## ordered Hf$_{0.5}$Zr$_{0.5}$O$_2$ [Pc, monoclinic], point defect Ta$_{\mathrm{Hf}}$, M$_{tot}$ = 1 μ_B at q = -2, M$_{tot}$ = 0 μ_B at q = -3
HISS results
remark: one charge is never the lowest (negative U); a lower electronic state was found; the host also self-traps holes; such values missed their lab check
emission linewidth at 0 K for hole capture by the -3 charge state: 0.39 eV

## amorphous indium gallium zinc oxide with an atomic ratio of In:Ga:Zn = 1:3:2, Ga atom (bonded to 4 O; 2.93 Å from the defect) at interstitial H (charge -1; as H on metal; nearest metals Zn at 1.8 Å, In at 2.0 Å, Zn at 2.6 Å, Ga at 2.8 Å and Ga at 2.9 Å)
DFT (r2SCAN) results
remark: not checked against measurements; a learned potential made the glass; usually not the lowest form at this charge; without the cell's charged background, about 0.2 eV higher per unit of positive charge; with the core hole its sign may differ
Ga 1s binding energy shift without final-state effects, relative to the Ga average in the defect-free film: 0.04 eV
initial-state chemical shift of the Ga 1s XPS binding energy from the same atom's defect-free value: -0.07 eV